We ran r²SCAN on the (100) surface of In2Ga3AsSb4 [Imm2] (film thickness 4.4 Å) and found that its ionization potential is 4.9 eV.
When Ta5Sb [P2/m] is calculated with r²SCAN, the volume is 18 Å³ per atom.
We ran HSE on Ag6TeO8 [R-3] and found that its density of states within about 0.4 eV of the Fermi level is 0.301 states/eV per atom.
When Fe substituting for Mn in RbK2Mn2F7 [I4/mmm] (1 in 4) is calculated with GGA-PBEsol (remark: not the ground state), the net spin moment of the cell is 19 μB and the largest spin moment on one atom is 4.308 μB.
When the (100) surface of TaPd2Cu [I4/mmm] (3.8 Å film) is calculated with r²SCAN, the mean distance to the nearest neighbour is 2.631 Å, the distance between the film's outermost nuclei is 2.161 Å and the shortest distance between two atoms is 2.609 Å.
We ran r2SCAN+SOC on a gallium dopant on an aluminum site in Y3AlC3 [Pmma] (1 out of 4) and found that its density of states within about 0.4 eV of the Fermi level is 0.288 states/eV per atom.
We ran HSE on a sheet of SnZnSSe (remark: doubtful) and found that its ionization potential is 6.2 eV.
When CaMgV4O10 [Amm2] is calculated with r²SCAN, the mean electron effective mass is 3.14 electron masses.
We ran MACE-MPA-0 (machine-learned potential) on the (010) surface of GeSiCSn [Pmm2] (film thickness 5.6 Å) and found that its surface energy is 0.9 J/m².
We ran PET-MAD-S 1.6 (machine-learned potential) on ScCu2Ag3 [Imm2] and found that its bulk modulus is 91 GPa.
When the neutral silver vacancy in AgCu2SbTe4 [I-42m] (40-atom host supercell) is calculated with DFT-LDA, the density of states within about 0.4 eV of the Fermi level is 0.423 states/eV per atom.
We ran optB88-vdW on neutral interstitial mercury in Pd5HgAs [P4/mmm] (28-atom host supercell) and found that its density of states within about 0.4 eV of the Fermi level is 0.320 states/eV per atom.
When a platinum dopant on a gold site (site 1 of 3) in AuSnSb [R3] (1 out of 12) is calculated with GGA-PBEsol, the density of states within about 0.4 eV of the Fermi level is 0.483 states/eV per atom.
We ran GGA-PBEsol on the (110) surface of MgNb2Rh3 [P4/mmm] (film thickness 4.1 Å) and found that its theoretical band gap is 0.0 eV.
When RbKN6 [I422] is calculated with HSEsol, the volume is 17 Å³ per atom.
We ran DSH on a cesium dopant on a rubidium site in Rb2KCoH6 [Fm-3m] (1 out of 8) and found that its theoretical widest gap near the Fermi level is 6.948 eV and its theoretical gap between filled and empty levels is 6.948 eV.
When the (0001) surface of MnPt3 [P63/mmc] (film thickness 9.0 Å) is calculated with r²SCAN, the net magnetic moment is 1.2 μB per atom.
When Hg2Zn3Se3Te2 [Cm] is calculated with r²SCAN (remark: doubtful), the hole mass (harmonic mean over directions) is 0.125 m_e.
When the (100) surface of Nb2WSi2 [P4/mbm] (9.8 Å film) is calculated with rVV10, the density of states within about 0.2 eV of the Fermi level is 0.547 states/eV per atom.
When GdH2O2Cl [P21/m] is calculated with r²SCAN, the theoretical widest gap near the Fermi level is 4.515 eV and the theoretical gap between filled and empty levels is 4.515 eV.
We ran OFR2 on a neutral Mg vacancy (7-fold site) in Mg4PdAg2 [R-3m] (28-atom cell, from the pure elements) (remark: doubtful: it includes the strain energy of another functional's geometry) and found that its formation energy is 1.8 eV.
When the (11-20) surface of Mg2YAs2 [P-3m1] (10.7 Å film) is calculated with BEEF-vdW, the density of states within about 0.2 eV of the Fermi level is 0.473 states/eV per atom.
We ran r²SCAN on a neutral lanthanum antisite on the gold site in SrLaAuSTe2 [Cmcm] (36-atom host supercell) and found that its mean outward shift of the defect site's first shell of neighbours is 0.190 Å and its largest shift of a host atom is 0.706 Å.
We ran GGA-PBEsol on Ni6CuAgSnPb11 [Pm] and found that its volume is 21 Å³ per atom.
We ran HSE on ScIn4N5 [Cm] and found that its theoretical smallest direct gap is 1.438 eV.
We ran HSE03 on the (10-10) surface of HfCu2Al [P63/mmc] (film thickness 3.6 Å) and found that its density of states within about 0.2 eV of the Fermi level is 0.718 states/eV per atom.
We ran PET-OMAD-S (machine-learned potential) on the (001) surface of Ti4MoC4 [I4/m] (film thickness 6.5 Å) and found that its surface energy is 1.9 J/m².
We ran HSE on a neutral arsenic antisite on the phosphorus site (site 5 of 6) in Ga2Al2P3As [P1] (pure-element reservoirs, 32-atom supercell) (remark: doubtful: it includes the strain energy of another functional's geometry) and found that its formation energy is 0.2 eV.
When Pb substituting for Y in 2H-YCuO2 [P63/mmc] (1 in 8) is calculated with TM (remark: doubtful), the net spin moment of the cell is 0.123 μB and the largest spin moment on one atom is 0.020 μB.
When the (110) surface of Mn2FeGa [Fm-3m] (film thickness 6.1 Å) is calculated with HSE12, the net magnetic moment is 2.6 μB per atom.
When a neutral Pt vacancy (site 2 of 4) in Ca2Pt7GaSi3 [I-4m2] (26-atom cell, from the pure elements) is calculated with DFT-LDA (remark: doubtful: it includes the strain energy of another functional's geometry), the formation energy is 2.5 eV.
We ran r2SCAN+D3(BJ)-ATM on the (110) surface of RuPt [P4/nmm] (film thickness 7.6 Å) and found that its surface energy is 3.0 J/m².